formula & symmetry & case & theory & remark & result \\
\hline
ordered Ga0.75Al0.25P & P-43m & Ir_Ga, chemically ordered alloy, growth conditions giving the lowest formation energy, Δμ(Ir) = -1.21 eV, Δμ(Ga) = -0.42 eV with respect to elemental Ir and Ga & r2SCAN with HSE06 band edges & an unsure finite-size correction; not checked against measurements & formation energy with Fermi level at valence band top (charge -4) 11.81 eV \\
Sb-site-doped InSb (F-43m) with 4.5×10²⁰ Ge atoms per cm³ (3.12% of that sublattice) & - & periodic dopants (q = 0), undoped r2SCAN+rVV10 cell & r²SCAN & not checked against measurements & mean linear lattice strain if the cell were freed -0.219 %; linear lattice strain per dopant density -4.86 Å³; theoretical change in the band gap from the dopants' lattice strain alone 0.040 eV \\
formation of neutral [VO(C4H4O6)(OH)(H2O)2] plus H2O and H⁺ from the [VO2(C4H6O6)(H2O)3]⁺ cation in water & - & ligand, in any protonation state: L-tartrate & r2SCAN-D4/SMD//B3LYP-D4 with 12 explicit outer waters & the same calculation in ωB97M-V/SMD missed its lab check; the method's mean absolute error on like measurements is 2.6 log units & pKa at 25 °C -6.5 \\
Si0.5Ge0.5(100), with OH on each dimer's Si and H on its Ge, on alternate sides of the row & - & band of the bend of GeH bonded to Ge and two Si (2 modes per cell) at the reacting site before the step O-H* + Hf(NMe2)4 → O-Hf(NMe2)3* + HNMe2, 1.2 nm² cell & r2SCAN+rVV10 & not checked against measurements; one random arrangement of the alloy & infrared intensity (per cell, field normal to the surface) 0.8 km/mol \\
hydroxylated (-111) surface of monoclinic ZrO2 with 4.5 bridging OH groups per nm² & - & C atom (bonded to 3 H and C; one of 4 alike) of intact adsorbed Hf(NEtMe)4, adsorbed at an areal density of 0.75/nm² & r2SCAN ΔSCF on r2SCAN+rVV10 geometries & not checked against measurements; at best metastable, as a reacted form is lower; a bond of the surface opens & core-level C 1s binding-energy shift (relative to C bonded to 3 H and C in gaseous Hf(NEtMe)4) -0.73 eV; initial-state part of the C 1s shift (relative to C bonded to 3 H and C in gaseous Hf(NEtMe)4) 0.15 eV; final-state (screening) part of the C 1s shift (relative to C bonded to 3 H and C in gaseous Hf(NEtMe)4) -0.88 eV \\
gaseous SeCl(OSiMe3)⁻ & - & doublet, anion of: chloro(trimethylsiloxo)selenium & ωB97X-D3(BJ) & - & Hirshfeld charge on the Se atom -0.02 e; Hirshfeld charge on the Cl atom -0.56 e; Hirshfeld charge on the trimethylsiloxo ligand -0.41 e; Hirshfeld spin population on the Se atom 0.75; Hirshfeld spin population on the Cl atom 0.11; Hirshfeld spin population on the trimethylsiloxo ligand 0.13 \\
AlAs & F-43m & in tension along [210], other stresses relaxed & r²SCAN & - & distance between the Al-As neighbours that the load stretches most (at 27.5% tensile strain) 2.744 Å; distance between the Al-As neighbours that the load stretches most (at 30% tensile strain) 2.772 Å \\
H/Ge(100)-(2×1) with H-Ge-Ge-H dimers & - & etch step (*Ge)2GeI2 + HI(g) → (*Ge)GeI3 + *GeH (HI breaking the Ge-Ge back bond; once the site has reacted with 1 HI), A_cell = 1.28 nm² & r2SCAN+rVV10 & this method missed its lab check on barriers; a lower path may exist & activation barrier (from the adsorbed state) 1.24 eV; transition-state energy (relative to the separated reactants) 0.98 eV; reverse barrier 1.42 eV; overall barrier (largest rise from any state to a later one) 1.24 eV \\
amorphous-phase LaAlO3 & - & reaction Al-O + H2 → Al-H + H-O of one molecule with one Al-O bond, one typical bond, r(Al–O) = 1.78 Å, CN(attacked Al) = 4 O, CN(leaving O) = 2 Al + 1 La, θ at O = 114°, 122° relative to the bond & PBE0-D3(BJ) on r2SCAN+rVV10 geometries & barely checked against measurements; a learned potential made the glass; other bonds change too; probably about 0.2 eV too low, to judge by coupled cluster on molecules; the search is unsure in glasses with a metal; includes the molecule's move from another atom, where it may react more easily & activation barrier (from the molecule's lowest state beside the bond) 2.01 eV \\
amorphous InGaZnO4 cooled from the melt at 3 K/ps & - & In atom (bonded to 5 O at 2.05 to 2.37 Å), pristine, quenched model 6 & r²SCAN & such values missed their lab check, which had only other elements; a learned potential made the glass & quadrupole coupling C_Q of ¹¹⁵In -259 MHz; field-gradient asymmetry η 0.70 \\
NbSi2 (niobium disilicide) & P6222 & O_i, H2O and H2 partial pressures of 1 bar each, compound formation neglected & RPBE on rescaled r2SCAN geometries & not checked against measurements & log10 of the solubility in O atoms per host atom (100 °C) -33.9; log10 of the solubility in O atoms per host atom (400 °C) -19.8; log10 of the solubility in O atoms per host atom (800 °C) -13.1 \\
hexagonal lanthanum oxide & P-3m1 & Ti_La & HSE & less sure for a partly filled d or f shell; r2SCAN misplaces the host's 4f levels; a charge may not be stable; an unsure finite-size correction; the host's gap may be too narrow; this method missed its lab check & transition level below conduction band (-4/-5) 0.02 eV \\
4H-SiC(0001), with one OH on each top Si atom & - & band of the bend of OH bonded to Mo and Si (the lower in wavenumber of 2 such; one mode per cell) at the reacting site after the step O-H* + MoO2Cl2 → O-MoO2Cl* + HCl, 1.0 nm² cell & r2SCAN+rVV10 & not checked against measurements; an idealized termination; the product may have lower forms & infrared intensity (per cell, field normal to the surface) 14 km/mol \\
amorphous Ta2O5 with 4.7 OH per nm² & - & C atom (in C3H7AlO; bonded to 3 H and C; 0.7 Å above the adsorbate-free surface's top heavy atom) of the adsorbed product of the step O-H* + O-AlMe(OiPr)* → (O)2Al(OiPr)* + CH4 (earlier: AlMe2(OiPr) monomer binds at O-H and loses Me as CH4), coverage 0.79 per nm² & PBEsol ΔSCF on r2SCAN+rVV10 geometries & its lab check passed, but had no case like this; one small patch, and a learned potential made the glass; the surface is metastable, as it has a lower form; the product may have lower forms & core-level C 1s binding energy (from the vacuum level of the adsorbate-free surface, calibrated to one measured line) 289.22 eV \\
[Ru(C2H4NO2)(OH)(H2O)3] in water & - & octahedral, singlet, ligand bound by 1 amine N and 1 carboxyl O; ligand, in any protonation state: glycinate & B3LYP-D4/C-PCM with no outer waters & - & bond length from Ru to the ligand's amine N 2.090 Å; bond length from Ru to the ligand's carboxyl O 2.091 Å; bond length from Ru to hydroxide 2.080 Å; shortest bond length from Ru to water 2.180 Å; longest bond length from Ru to water 2.216 Å \\
TiSi2 & Fddd & Ar migration by the interstitial mechanism, at rest Ar takes a site of Si and pushes that atom out, with a the shortest axis and c the longest, in the fastest direction, along [001] & r2SCAN+rVV10 + harmonic transition-state theory on rescaled r2SCAN geometries and vibrations & not checked against measurements; the small cell strains the interstitial, raising its energy; the small cell strains the saddle, raising its energy; one saddle of the network is mostly a move of host atoms, with an assumed prefactor; an unconverged hop may be higher; a lower path may have been missed; most of the impurity would be trapped at vacancies, so a measured diffusivity would be lower & log10 of the diffusivity in m²/s (100 °C) -21.1; log10 of the diffusivity in m²/s (400 °C) -14.9; log10 of the diffusivity in m²/s (800 °C) -12.1; activation energy of diffusion (Arrhenius slope at 400 °C) 1.01 eV; log10 of the diffusion prefactor D0 in m²/s (400 °C) -7.3 \\
the reaction NiCp(NO)* → Ni(NO)* + (Cp)* on Al/Ni-terminated NiAl(110) precovered with 22.4 Ni per nm² & - & 0.94 nm² cell & RPBE//rev-vdW-DF2 & the surface itself rearranges; the layer rearranges into a higher form than its reference, and a lower one may exist; the clean surface was searched harder than the layer; only an estimate, as no saddle converged; it binds differently on the clean surface & energy of the transition state less that on the clean surface, both relative to the gas -3.46 eV \\
gaseous GeCl3(OH) & - & name: trichloro(hydroxy)germane & binary-encounter-Bethe (BEB) theory on G0W0 levels//ωB97X-D3(BJ) & not checked against measurements & total electron-impact ionization cross section at 200 eV 10.9 Å²; total electron-impact ionization cross section at 500 eV 6.35 Å²; total electron-impact ionization cross section at 1000 eV 3.83 Å² \\
α-AlF3(01-12) at its fivefold site & - & reaction Al(tfac)2* + F* → Al vacancy + AlF(tfac)2(g) (tfac = trifluoroacetylacetonate) at a top Al atom (originally bonded to 5 F), 1.92 nm² cell & RPBE//r2SCAN+rVV10 & not checked against measurements; a state may be metastable & desorption energy of the etch product 0.54 eV \\
surface reaction cyclo[CHCHCHCHCHCHCHCH]* -> cyclo[CCHCHCHCHCHCHCH]* + H* on the (001) face of η2-CuAl, Al/Cu-terminated, in the b < c < a setting & - & - & optB88-vdW//rev-vdW-DF2 & not checked against measurements & reaction energy (each species adsorbed separately) 0.59 eV \\
GaN(0001) with θ(OH) = 0.75 and θ(H2O) = 0.25 per top-layer Ga atom & - & reaction O-H* + Ti(NMe2)4 → O-Ti(NMe2)3* + HNMe2 (first ligand exchange), in-plane supercell area 1.05 nm² & rev-vdW-DF2//r2SCAN+rVV10 & r2SCAN+rVV10 missed its lab check on barriers; a higher saddle may lie on the way; includes a rearrangement after desorption; other bonds change too; the polar slab has an unscreened field; the saddle covers only a later part of the step; the saddle may be that of another motion & overall barrier (largest rise from any state to a later one, desorption included) 0.06 eV \\
P in place of one Ti atom 0.2 Å below the TiN(100) surface & - & P relaxes off the site & rev-vdW-DF2 & this method missed its lab check on pure metals & substitution energy (P taken from gaseous PH3 minus 3/2 H2, Ti returned to solid Ti) 3.68 eV; segregation energy (from the like site 4.2 Å deep, negative if this site is favored) -2.00 eV \\
zinc-blende GaAs & F-43m & Ga on As's site next to Si on As's site, charge 0, spin 1/2, about C1 symmetry, nucleus: As with 4 Ga at 2.45 to 2.47 Å, 4.04 Å from the atom with the most spin & PBEsol on HSE06 geometries & sensitive to the k-mesh & quadrupole coupling eQVzz/h of ⁷⁵As 12.2 MHz; net spin on the atom (in its Voronoi cell) 0.053 electrons \\
the gas-phase protolysis Ti(CH3)2Cp2 + HCl → Ti(CH3)2CpCl + CpH & - & - & r2SCAN-D4//ωB97X-D3(BJ) & the same calculation in ωB97M-V missed its lab check on activation energies; a lower saddle may exist & activation enthalpy at 298 K (from separated reactants, singlet path) 116.8 kJ/mol \\
Ge4SeS3 & P-1 & Zr on Ge's site, an ordered alloy, on the 2i site with 2 S + 1 Se neighbours at a mean 2.48 Å, with the pure elements as reservoirs & r2SCAN+rVV10 with HSE06 band edges & not checked against measurements & formation energy with Fermi level in mid gap -1.85 eV; most stable charge with Fermi level in mid gap 1 e \\
Ni3Al & Pm-3m & L12 structure, in shear on (111) along [-1-12], other stresses relaxed & GGA-PBEsol & past the first instability in PBEsol & volume change (at 17.5% shear strain) 1.1 %; volume change (at 21% shear strain) 1.6 %; volume change (at 24.5% shear strain) 2.3 %; volume change (at 28% shear strain) 3.1 %; volume change (at 31.5% shear strain) 4.0 %; volume change (at 35% shear strain) 4.8 % \\
cyclo[C(CF3)CHC(CF3)OSiO] adsorbed on Ir(111) & - & - & rev-vdW-DF2 & - & shortest bond from adsorbate C to surface Ir 2.17 Å; shortest bond from adsorbate O to surface Ir 2.26 Å; shortest bond from adsorbate Si to surface Ir 2.32 Å; longest F-C bond length within the adsorbate 1.36 Å; longest C-C bond length within the adsorbate 1.55 Å; longest C-O bond length within the adsorbate 1.47 Å \\
hafnon (hafnium silicate) & - & Fe_Hf, defect charge -1, total spin 5/2, point symmetry close to D2d & r2SCAN on HSE06 geometries & - & net spin on all the Fe atoms 4.25 electrons; net spin on all the Hf atoms 0.01 electrons; net spin on all the O atoms 0.71 electrons; net spin on all the Si atoms 0.03 electrons \\
InAl3As4 & P-43m & Au on Al's site, an ordered alloy & r²SCAN & this charge state isn't settled & Bader charge of the Au atom (defect charge +2) -0.18 e; Bader charge of the Au atom (defect charge 0) -0.20 e \\
Ia-3 phase of In2O3 with molybdenum incorporated at 1.56% of its indium sites (4.8×10²⁰ dopants per cm³) & - & ordered neutral dopants, site CN = 6 (O neighbors), undoped-host lattice (r2SCAN), site sym. -3, w/o SOC & TASK on r2SCAN geometries & the same calculation in HSE06 missed its lab check; another form is close in energy, and other methods may prefer it; dopant states pin the Fermi level, so the carrier count is an estimate & Fermi level above the valence band edge 2.907 eV; rise of the absorption edge 0.240 eV \\
amorphous multicomponent oxide with In, Ga and Zn cations in a mole ratio of 1:4:1 & - & Ga atom (bonded to 5 O at 1.87 to 1.98 Å), pristine, quenched model 4 & HSE06 on r2SCAN geometries & such values missed their lab check; a learned potential made the glass & quadrupole coupling C_Q of ⁷¹Ga 9.8 MHz \\
Hf on Ru's site in amorphous Ru72B28 & - & mean over sites & PBEsol on r2SCAN geometries & not checked against measurements; a learned potential made the glass & substitution energy (against bulk Hf and bulk Ru) -1.13 eV \\